First-principles data

Within hybrid DFT (HSE06), sodium gallium oxide (NaGaO₂) (space group P6₃/mmc, no. 194) (at the lattice parameters of CuGaO₂) is found to have a calculated E_g of 3.3 eV.
Within hybrid DFT (HSE06), lanthanum iron gallium sulfide (La₃FeGaS₇) (space group P6₃, no. 173) (without spin polarization) is found to have a calculated E_g of 2.9 eV.
intermetallic Ta₅Au (space group C2/m, no. 12) was studied in DFT (PBEsol), where its volume equals 18 Å^3/atom.
Within WC, iron lead silicide (Fe₆PbSi) (space group R-3m, no. 166) is found to have a calculated E_g of 0.0 eV.
Within rev-vdW-DF2, 2H-NbS₂ (space group P6₃/mmc, no. 194) (under uniaxial strain of +1% in the [11-20] direction) is found to have a volume of 19 Å^3/atom.
Within hybrid DFT (HSE06), LaYPt4Ni6 (space group Immm) (spins ferromagnetic) is found to have a calculated E_g of 0.0 eV.
Within DFT (PBEsol), tin telluride (Sn₂Te₃) (space group R-3m, no. 166) (at the lattice parameters of Pt₂Te₃) (remark: doubtful) is found to have a mean density of states in a window of roughly ±0.2 eV centred on E_F of 0.370 states/eV per atom.
Within HSEsol, cubic AlK₃F₆ is found to have a calculated E_g of 8.4 eV.
sodium indium bismuth chloride (Na₂InBiCl₆) (space group R3, no. 146) was studied in rSCAN, where its CBM effective mass equals 1.72 m₀.
Within MACE-MPA-0 (machine-learned potential), Ba3ZnS4 (space group R-3c) is found to have a volume of 30 Å^3/atom.
Within DFT (PBEsol), intermetallic FeCoNi₂ (space group I4/mmm, no. 139) (+1.2% (001) biaxial strain) is found to have a mean density of states in a window of roughly ±0.2 eV centred on E_F of 0.716 states/eV per atom, an average Fermi velocity of 3.234 10⁵ m/s, a spin polarisation in the vicinity of the Fermi level of -58.15 %, a max. atomic spin moment m_s of 2.724 Bohr magnetons, an elastic strain energy of 2.890 meV/atom and an avg. in-plane stress (+ = tension) of 3.841 GPa.
Within DFT (PBEsol), Al3NiRh (space group P3m1) is found to have a single-crystal elastic constant C33 of 297.1 GPa, a single-crystal elastic constant C44 of 77.93 GPa, a Poisson's ratio (Voigt–Reuss–Hill average) of 0.281, a polycrystalline longitudinal sound velocity of 6.695 km/s, a polycrystalline transverse sound velocity of 3.695 km/s and a Debye temperature (elastic) of 503.6 K.